First-principles data

When the reaction Ru(cod)(CO)3* → Ru(CO)3* + cod* on Ru(0001) (cod: 1,5-cyclooctadiene) is calculated with harmonic transition-state theory on r²SCAN+rVV10//rev-vdW-DF2 (remark: the same calculation in rev-vdW-DF2 missed its lab check on barriers; a ligand is bound by another atom than usual), the log10 of the rate constant of the forward reaction in s⁻¹ at 200 °C is -7.9, the log10 of the rate constant of the forward reaction in s⁻¹ at 300 °C is -4.0 and the log10 of the rate constant of the forward reaction in s⁻¹ at 400 °C is -1.1.
When CH$_3$CH$_2$CH$_2$CH$_3$(ads) → CH$_3$CH$_2$CH$_2$CH$_2$(ads) + H(ads) on Al$_3$Sc(111) with mixed Al/Sc termination is calculated with harmonic transition-state theory on r²SCAN+rVV10//rev-vdW-DF2 (remark: the same calculation in rev-vdW-DF2 missed its lab check on barriers), the log10 of the rate constant of the forward reaction in s⁻¹ at 200 °C is -0.1, the log10 of the rate constant of the forward reaction in s⁻¹ at 300 °C is 2.0, the log10 of the rate constant of the forward reaction in s⁻¹ at 400 °C is 3.5, the log10 of the reverse rate constant in s⁻¹ at 300 °C, per site at unit coverages is 2.0 and the log10 of the reaction probability per gas-surface collision at 300 °C is -10.2.
We ran harmonic transition-state theory on r²SCAN+rVV10//rev-vdW-DF2 on CH$_3$NCH$_2$(ads) → CH$_3$NCH(ads) + H(ads) on CoSi(100) with mixed Co/Si termination (remark: the same calculation in rev-vdW-DF2 missed its lab check on barriers; the slab's lower magnetic state isn't used) and found that its log10 of the rate constant of the forward reaction in s⁻¹ at 200 °C is 8.3, its log10 of the rate constant of the forward reaction in s⁻¹ at 300 °C is 9.3, its log10 of the rate constant of the forward reaction in s⁻¹ at 400 °C is 10.0, its log10 of the reverse rate constant in s⁻¹ at 300 °C, per site at unit coverages is 10.7 and its log10 of the reaction probability per gas-surface collision at 300 °C is 0.0.
When the reaction RuHCl(CO)3* → RuCl(CO)3* + H* on Al-terminated RuAl(100) is calculated with harmonic transition-state theory on optB88-vdW//rev-vdW-DF2 (remark: the same calculation in rev-vdW-DF2 missed its lab check on barriers; the barrier may be too low, as DFT didn't follow the whole path), the log10 of the rate constant of the forward reaction in s⁻¹ at 200 °C is 7.1, the log10 of the rate constant of the forward reaction in s⁻¹ at 300 °C is 8.1, the log10 of the rate constant of the forward reaction in s⁻¹ at 400 °C is 8.8 and the log10 of the reverse rate constant in s⁻¹ at 300 °C, per site at unit coverages is 7.8.
We ran harmonic transition-state theory on r²SCAN+rVV10//rev-vdW-DF2 on the dissociation of adsorbed NH$_3$ into adsorbed NH$_2$ and H on Rh(211) (remark: the same calculation in rev-vdW-DF2 missed its lab check on barriers; the slab's lower magnetic state isn't used) and found that its log10 of the rate constant of the forward reaction in s⁻¹ at 200 °C is 4.3, its log10 of the rate constant of the forward reaction in s⁻¹ at 300 °C is 5.6, its log10 of the rate constant of the forward reaction in s⁻¹ at 400 °C is 6.5, its log10 of the reverse rate constant in s⁻¹ at 300 °C, per site at unit coverages is 1.8 and its log10 of the reaction probability per gas-surface collision at 300 °C is 0.0.
When the reaction CCCCC* → CCC* + C2* on Ni-terminated δ-Ni2Si(100) (axes b < a < c) is calculated with harmonic transition-state theory on RPBE//rev-vdW-DF2 (remark: the surface itself rearranges), the log10 of the rate constant of the forward reaction in s⁻¹ at 200 °C is -5.5, the log10 of the rate constant of the forward reaction in s⁻¹ at 300 °C is -2.5, the log10 of the rate constant of the forward reaction in s⁻¹ at 400 °C is -0.3 and the log10 of the reverse rate constant in s⁻¹ at 300 °C, per site at unit coverages is 0.2.
We ran harmonic transition-state theory on optB88-vdW//rev-vdW-DF2 on the reaction SiHCH3(a) → SiCH3(a) + H(a) on IrSi(011), Si termination, b < a < c axis convention (remark: the same calculation in rev-vdW-DF2 missed its lab check on barriers; the saddle has no imaginary mode on a rigid slab) and found that its log10 of the rate constant of the forward reaction in s⁻¹ at 200 °C is 7.4, its log10 of the rate constant of the forward reaction in s⁻¹ at 300 °C is 8.3, its log10 of the rate constant of the forward reaction in s⁻¹ at 400 °C is 9.0 and its log10 of the reverse rate constant in s⁻¹ at 300 °C, per site at unit coverages is 8.7.
When the CoCl$_2$* + Zn* → CoCl* + ZnCl* step on the (0001) surface of Co is calculated with harmonic transition-state theory on rev-vdW-DF2 (remark: this method missed its lab check on barriers; the saddle is only one stage's, and another may be higher; DFT didn't follow the whole path; the saddle is mainly another motion than the bond's breaking), the 200 °C forward rate constant per site at unit coverages, log10(k/s⁻¹) is 8.5, the 300 °C forward rate constant per site at unit coverages, log10(k/s⁻¹) is 9.2, the 400 °C forward rate constant per site at unit coverages, log10(k/s⁻¹) is 9.8 and the log10 of the reverse rate constant in s⁻¹ at 300 °C, per site at unit coverages is 11.6.